rev-vdW-DF2 run on NH2 overlayer on Rh(111), supercell area of 1.01 nm² (remark: a forced packing, past saturation) finished: mean formation energy per adsorbate (15.9 per nm², against NH3(g) and H2(g)) = 0.93 eV
rev-vdW-DF2 run on solid W(C9H12)(CO)3 (C9H12 has SMILES [CH2-]CCC[c-]1cccc1), crystalline molecular solid, P21/c symmetry, primitive-cell Z = 4 (remark: this method missed its lab check on differences between like compounds; this functional's sublimation energies depend on the pseudopotentials) finished: static sublimation energy (no vibrations) = 108.5 kJ/mol, sublimation enthalpy at 298 K (estimated as the static energy minus 2RT) = 103.5 kJ/mol, energy to separate the crystal into unrelaxed molecules = 110.9 kJ/mol, energy change of a free molecule on relaxing from its shape in the crystal = -2.5 kJ/mol
RPBE//rev-vdW-DF2 run on Ru(hfac)(CO)2 adsorbed on Ru(0001), hfac: hexafluoroacetylacetonate (remark: the same calculation in rev-vdW-DF2 missed its lab check) finished: formation energy (against Ru(s), CH4(g), H2O(g), HF(g) and H2(g)) = 15.01 eV
DFT (r2SCAN) run on cassiterite (SnO2), point defect N_O, charge -1, atom: Sn with 1 N at 2.01 Å and 5 O at 2.09 to 2.10 Å, 2.0 Å from the defect finished: Bader charge of Sn (ground state) = 2.49 e, change in the Bader charge of Sn (from the perfect crystal) = -0.09 e
HSE06-D3(BJ)//r2SCAN+rVV10 with a ωB97M-V cluster correction run on α-cristobalite SiO2(101) with 4.9 single silanols per nm², etch step (*O)SiF3 + CF2(g) → SiF3-CF2-*O (CF2 inserting into the Si-O back bond; once the site has reacted with 2 HF), 1.63 nm² cell (remark: not checked against measurements) finished: adsorption energy before reaction (negative if bound) = -0.33 eV, reaction energy (from the separated reactants to the product) = -0.57 eV
ωB97M-V without VV10//ωB97X-D3(BJ) run on gaseous WSF3, name: trifluorosulfidotungsten finished: dipole moment = 0.38 D
a collision-limit estimate on ωB97M-V//PBE0-D3(BJ) run on gas-phase reaction CH3Cl → CH2Cl + H (remark: not checked against measurements) finished: log10 of an upper bound on the high-pressure rate constant in s⁻¹ (200 °C) = -28.4, log10 of an upper bound on the high-pressure rate constant in s⁻¹ (300 °C) = -20.4, log10 of an upper bound on the high-pressure rate constant in s⁻¹ (400 °C) = -14.7
DFT (r2SCAN) run on amorphous InGaZnO_x (In/Ga/Zn molar ratio 1/3/2), O atom (bonded to 1 Ga and 2 Zn; 3.02 Å from the defect) at interstitial H (charge +1; as a hydroxyl; nearest metals Ga at 2.3 Å, Zn at 2.7 Å, In at 2.7 Å, Ga at 2.9 Å and In at 2.9 Å) (remark: not checked against measurements; a learned potential made the glass; without the cell's charged background, about 0.2 eV higher per unit of positive charge; with the core hole its sign may differ) finished: initial-state O 1s binding-energy shift (relative to its element's mean in the defect-free film) = -0.02 eV, initial-state O 1s binding-energy shift (relative to the same atom without the defect) = -0.03 eV